Simulation summary

| formula | functional | energy relative to the P-3m1 structure [meV/atom] |
|---|---|---|
| NiAs-type magnesium telluride | RPA@r2SCAN | -36.81 |